Hf₂Ru₃Al in P4/mmm, #123
functional: r2SCAN
modulus of the aluminum nuclear quadrupole coupling e²Qq/h: 3.46 MHz
highest Al NQR frequency: 1.04 MHz

La₇Pt₁₆ in I-42m, #121
functional: r2SCAN
ΔE_f: -1.1 eV/atom

Sr₂Ca₆Ni in Fm-3m, #225
functional: r2SCAN
cell volume per atom: 41 Å3/atom

C9H14O2 in P21
functional: r2SCAN+rVV10
C11: 20.5 GPa
C12: 5.1 GPa
C13: 6.2 GPa
C22: 19.5 GPa
C23: 9.7 GPa
C33: 20.2 GPa

KSrF₄ in I4₁/amd, #141
functional: r2SCAN
absorption cross section per unit volume of a small sphere in water from 400 to 700 nm: 4.4 μm²/μm³
absorption cross section per unit volume of a small sphere in water from 700 to 1350 nm: 25 μm²/μm³

CaSn₂Sb₂ in Cmcm, #63
functional: r2SCAN+rVV10
cell volume per atom: 28 Å3/atom

Ba2CePaO6 in Fm-3m
functional: r2SCAN
Pa 6d PDOS per atom integrated over occupied states: 1.7
normalized first moment of the occupied Pa 6d projected density of states about the VBM: -6.49 eV
Pa 5f PDOS per atom integrated over occupied states: 1.6
normalized first moment of the occupied Pa 5f projected density of states about the VBM: -5.20 eV
O 2p PDOS per atom integrated over occupied states: 4.8
normalized first moment of the occupied O 2p projected density of states about the VBM: -5.42 eV

Hf₂ZrIr₉ in P4/mmm, #123
functional: r2SCAN
bulk modulus B: 297 GPa

Y₃NiTe in C2/m, #12
functional: r2SCAN+rVV10
net magnetic moment μ: 0.0 Bohr magnetons per atom

KTaWO₆ in Ima2, #46
functional: r2SCAN
electron effective mass m_e* along the a direction: 1.2 mₑ
electron effective mass m_e* along the b direction: 2.0 mₑ
electron effective mass along the c axis: 2.2 mₑ

Ba₂Cr₄GeSe₁₀ in P-1, #2
functional: r2SCAN+rVV10
cell volume per atom: 24 Å3/atom

RbPb₂LaBr₈ in P2/m, #10
functional: r2SCAN+rVV10
effective hole mass along a direction tilted 3° from the c axis: 1.2 mₑ
hole mass 3° off the bc-plane normal: 2.5 mₑ
hole mass along the b-axis: 6.5 mₑ

trinickel carbide in P6₃22, #182
functional: r2SCAN
unscreened Drude ħω_p: 4.33 eV
minimum unscreened ħω_p over polarizations: 3.95 eV
ħω of the lowest plasmon: 10.32 eV
solar absorptance at zero transmittance: 43 %
light transmittance τ_v of a 10 nm layer: 33 %
hyperbolic window width: 0.00 eV

LaNiCuAl₂ in P4/nmm, #129
functional: r2SCAN
V_zz at the La nucleus: 7.84 ×10²¹ V/m²
La-site field-gradient asymmetry parameter: 0.00
modulus of the lanthanum nuclear quadrupole coupling e²Qq/h: 39.1 MHz
highest La NQR frequency: 8.37 MHz
V_zz at the Ni nucleus: -0.04 ×10²¹ V/m²
V_zz at the Cu nucleus: 0.67 ×10²¹ V/m²

Ca₂IrAu in P4/mmm, #123
functional: r2SCAN
unscreened Drude ħω_p: 4.54 eV
ħω of the lowest plasmon: 11.37 eV
plasmonic quality factor −ε_1/ε_2 at 633 nm: 0.75
solar absorptance at zero transmittance: 36 %
light transmittance τ_v of a 10 nm layer: 33 %
hyperbolic window width: 0.00 eV

Li₄NiSeO₆ in C2, #5
functional: r2SCAN+U shifted to the HSE06 gap
threshold energy for direct absorption of 1 per micrometer: 4.66 eV
calculated optical absorption onset relative to E_g: 0.77 eV
threshold energy for direct absorption of 10 per micrometer: 5.33 eV
direct optical absorption coefficient α at λ = 589 nm: 0.00 per μm
theoretical maximum power conversion efficiency of a 0.5 μm thick solar cell from direct absorption: 0.0 %

CuPt-ordered In₀.₅Ga₀.₅Sb
functional: r2SCAN+rVV10
density of states at the Fermi level: 0.003 per eV per atom

YPd₄In in F-43m, #216
functional: r2SCAN
real permittivity ε′ at 633 nm: -2.8
ε_2 at 633 nm: 20

MgZn3S4 in Pm
functional: r2SCAN
electron effective mass m*: 0.22 mₑ

Y₆ZnSb₂ in P-62m, #189
functional: r2SCAN+rVV10
cell volume per atom: 28 Å3/atom

LaNiHf₂N₄ in Cmcm, #63
functional: r2SCAN
average atomic basin volume of lanthanum from Bader analysis: 17.7 Å3
average atomic basin volume of nickel from Bader analysis: 9.7 Å3
average atomic basin volume of hafnium from Bader analysis: 10.7 Å3
average atomic basin volume of nitrogen from Bader analysis: 12.8 Å3

ScPd8Bi2 in C2/m
functional: r2SCAN
product of resistivity and electron mean free path along the least favourable axis: 25.5 ×10⁻¹⁶ Ω m²

MnAsSe in P2₁/c, #14
functional: r2SCAN
average net Bader charge per Mn atom: 1.05 e
average net Bader charge per As atom: -0.34 e
average net Bader charge per Se atom: -0.71 e

La3YPt8 in R3m
functional: r2SCAN
nearest-neighbour Pt–Pt distance: 2.72 Å
shortest La–Pt distance: 3.19 Å
shortest Y–Pt distance: 3.20 Å

Hf₂Al₃Si₂ in C2/m, #12
functional: r2SCAN
density of states at the Fermi level: 0.40 per eV per atom

Li₃VCl₆ in C2, #5
functional: r2SCAN+U shifted to the HSE06 gap
n(0): 1.77
ε_inf: 3.15
refractive index at 589 nm: 1.81
birefringence in the long-wavelength limit: 0.029
birefringence at 589 nm: 0.034
Abbe no.: 27

LaScF₆ in Fm-3m, #225
functional: r2SCAN shifted to the HSE06 gap
n(0): 1.39
ε_inf: 1.93
refractive index at 589 nm: 1.40
Abbe no.: 80
threshold energy for direct absorption of 1 per micrometer: 9.34 eV
calculated optical absorption onset relative to E_g: 0.04 eV

Ta₂Nb₃Mo₂ in C2/m, #12
functional: r2SCAN
plasma frequency ω_p: 5.92 eV
rms electron group velocity at E_F: 5.08 ×10⁵ m/s
bulk resistivity × electron mean free path: 7.75 ×10⁻¹⁶ Ω m²
lowest Drude plasma frequency: 5.81 eV
highest plasma frequency ω_p in any direction: 6.14 eV
resistivity × MFP along the best axis: 7.30 ×10⁻¹⁶ Ω m²

rhodium diarsenide in Pnnm, #58
functional: r2SCAN
C44: 62.0 GPa
C55: 115 GPa
C66: 116 GPa

PuTa₂O₇ in C2/m, #12
functional: r2SCAN+U
average net Bader charge per Pu atom: 2.57 e
average net Bader charge per Ta atom: 3.04 e
average net Bader charge per O atom: -1.24 e

Ca₂SnBiN in P4/mmm, #123
functional: HSE06
calculated band gap: 0.0 eV

KTl₂BS₃ in P2₁/m, #11
functional: r2SCAN+rVV10
VB1–VB2 splitting: 0.39 eV